First-principles data

With r2SCAN+rVV10, we obtain for Mg2CdS3 (space group Fdd2) a net spin moment of 0.00 μB/atom.